Calculated properties

chromium borate in R-3c / r²SCAN / density 4.26 g cm⁻³ / cohesive energy E<sub>c</sub> 6.16 eV per atom
Br<sub>3</sub>CdIn in Pnma / r2SCAN+rVV10 / density 5.16 g cm⁻³ / signed distance to the hull of all other phases (positive above) 40 meV per atom / cohesive energy E<sub>c</sub> 2.57 eV per atom
O<sub>16</sub>Ti<sub>7</sub>Zr in C2/m / r²SCAN / density 4.01 g cm⁻³ / signed distance to the hull of all other phases (positive above) 17 meV per atom / cohesive energy E<sub>c</sub> 6.86 eV per atom
B<sub>2</sub>Ir<sub>5</sub>MnZr<sub>2</sub> in P4/mbm / r²SCAN / density 14.66 g cm⁻³ / signed distance to the hull of all other phases (positive above) 37 meV per atom / cohesive energy E<sub>c</sub> 7.06 eV per atom / density of states at the Fermi level 0.27 per eV per atom